LDA predicts that brucite-type H2CoO2 has a DOS within ~0.2 eV of E_F of 0.897 states/eV per atom, a spin polarization near the Fermi level of -99.99 % and a largest local magnetic moment (spin contribution) of 2.527 μ_B. HSE06 predicts that a neutral Zn-on-Ni antisite (ZnNi) in ScNi4Zn (F-43m, no. 216) (simulation box of 24 atoms) has a DOS within ~0.4 eV of E_F of 0.393 states/eV per atom. r2SCAN predicts that the neutral Sc self-interstitial (Sc_i) in Sc6Sb2As3Te (C2/m, no. 12) (simulation box of 36 atoms) has a largest host-atom relaxation distance of 0.395 Å. PBEsol gives the (101) surface of Ta2Sn (I4/mmm) (9.8 Å film) a work function of 3.48 eV. HSE06 predicts that tantalum digermanide (Fmmm, no. 69) has a calculated band gap of 0.00 eV. Experiment gives TaGe2 (C40, P6222) a band gap of 0 eV (a metal, no gap). r2SCAN+D3(BJ) gives a two-dimensional crystal of α-triniobium octabromide (2L) a work function of 4.56 eV. HSE06 predicts that the (1 0 0) Mg2V3O8 surface (C2/m, no. 12) (t_film = 4.9 Å) has a magnetic moment per atom of 0.23 Bohr magnetons per atom. vdW-DF predicts that the (10-10) Nb3V3Pt2 surface (R32, no. 155) (t_film = 8.1 Å) has a calculated band gap of 0.00 eV. r2SCAN+D4 gives the (11-20) ordered Ga0.5Al0.5As0.5Sb0.5 surface (R3m, no. 160) (t_film = 8.4 Å) a VBM depth below vacuum of 5.12 eV. LDA predicts that a neutral vacancy on the vanadium sublattice (v_V) in V2W (I4/mmm, no. 139) (simulation box of 27 atoms) has a DOS within ~0.4 eV of E_F of 1.237 states/eV per atom. MACE-MPA-0+D3(BJ) (machine-learned potential) gives HgAsP (R3m, no. 160) an atomic volume of 25.2 Å3/atom. MACE-MPA-0 (machine-learned potential) gives the (10-10) CdCo2F6 surface (P-31m, no. 162) (t_film = 4.5 Å) a surface energy per unit area of 0.69 J m⁻². r2SCAN predicts that the (010) surface of Co3NiCu3 (Imm2) (7.0 Å film) has a surface energy per unit area of 2.16 J m⁻². HISS predicts that the (0 1 0) V2HfMoO8 surface (Cmm2, no. 35) (t_film = 10.0 Å) has a magnetic moment per atom of 0.28 Bohr magnetons per atom. r2SCAN predicts that Bi substituting for Fe in L10 NiFe (P4/mmm) (1 in 16) has a substitution energy of 2.16 eV. r2SCAN gives Ag6AsPO8 (R3, no. 146) an effective mass of electrons of 0.53 mₑ. rVV10 gives cupric molybdate-III (P-1, no. 2) (remark: not the ground state) a magnetic moment per atom of 0.17 Bohr magnetons per atom. vdW-DF gives the (110) surface of MgLaSi2 (I41/amd) (4.5 Å film) a work function of 3.11 eV. r2SCAN predicts that Li substituting for Au in AuInSn (P63mc) (1 in 8) has a DOS within ~0.4 eV of E_F of 0.381 states/eV per atom. HSE06 gives Ta3In (Pm-3n, no. 223) a DOS within ~0.4 eV of E_F of 1.031 states/eV per atom. PBEsol predicts that the (0 0 1) MgPd2As surface (Pnma, no. 62) (t_film = 14.0 Å) has a work function of 4.46 eV. r2SCAN predicts that NiPdSe2 (Pnnm) has a calculated band gap of 0.00 eV. r2SCAN gives Co incorporated on the Ru sublattice (CoRu) in MgRuNi2C (P4/mmm, no. 123) (1 of 6 replaced) (remark: doubtful: the average over energy may be far from the value at the Fermi level itself, and can even change the other way) a DOS within ~0.4 eV of E_F of 0.417 states/eV per atom. r2SCAN+SOC predicts that I incorporated on the Te sublattice (ITe) in Pd7GaAs2Te2 (I4/mmm, no. 139) (1 of 4 replaced) has a DOS within ~0.4 eV of E_F of 0.349 states/eV per atom.